{"formula": "cesium titanium nickel hydride (Cs2TiNiH6)", "sg": "P4/mmm", "xc": "r2SCAN+rVV10", "density [g/cm³]": 4.70, "energy above competing phases [meV/atom]": 290, "cohesive energy [eV/atom]": 2.62, "states at Fermi level [per eV per atom]": 0.18}
{"formula": "strontium magnesium molybdenum oxide", "sg": "I4/m", "xc": "r2SCAN", "density [g/cm³]": 5.29, "energy above competing phases [meV/atom]": -36, "cohesive energy [eV/atom]": 5.70}
{"formula": "NiSbSe", "sg": "P2_13", "xc": "r2SCAN, from the optical spectrum", "plasma energy of the free electrons [eV]": 2.93}
{"formula": "BeF4O4P2", "sg": "C2", "xc": "PBE0", "volume [Å³ per atom]": 16.9}
{"formula": "Li2RaBi2", "sg": "P4/nmm", "xc": "r2SCAN+rVV10", "net moment [μB per atom]": 0.00}
{"formula": "YCuSeS", "sg": "P3m1", "xc": "r2SCAN", "density-of-states mass of the holes [mₑ]": 1.183, "holes' distance to the next band at their edge [eV]": 0.00}
{"formula": "Sb2(AsO4)(PO4)", "sg": "Pm", "xc": "r2SCAN", "electronic permittivity": 3.57, "lowest optical vibration at Γ [cm⁻¹]": 43, "highest vibration at Γ, with the longitudinal shift [cm⁻¹]": 1110}
{"formula": "barium zirconium selenide (Ba2ZrSe4)", "sg": "P4_2/ncm", "xc": "r2SCAN+rVV10", "static permittivity": 34.4}
{"formula": "lithium rhenium oxide (Li3ReO5)", "sg": "P-1", "xc": "r2SCAN", "density-of-states mass of the electrons [mₑ]": 5.08, "electron mass in the lightest direction [mₑ]": 2.39, "electron mass in the heaviest direction [mₑ]": 6.31, "electrons' distance to the next band at their edge [eV]": 0.37, "density-of-states mass of the holes [mₑ]": 11.98, "hole mass in the lightest direction [mₑ]": 2.71}
{"formula": "LaTh2", "sg": "I4/mmm", "xc": "PBEsol", "phonon-limited resistivity at 300 K along the best direction [μΩ cm]": 30.10, "ratio of the highest to the lowest resistivity by direction": 1.07, "phonon-limited resistivity at 77 K by Ziman's formula [μΩ cm]": 6.95, "rise of the phonon-limited resistivity with temperature at 300 K [% per K]": 0.339, "Drude lifetime of the electrons at 300 K [fs]": 4.0, "plasma energy in PBEsol [eV]": 6.28}
{"formula": "LaTiSn3 intermetallic", "sg": "P6_3/mmc", "xc": "r2SCAN", "resistivity at 300 K of a square wire 8 nm wide in r2SCAN [μΩ cm]": 96.1}
{"formula": "Br4KNbO", "sg": "C2", "xc": "r2SCAN+rVV10", "depth of the polar well [meV per atom]": 12.6, "barrier to reversing the polarisation [meV per atom]": 12.6}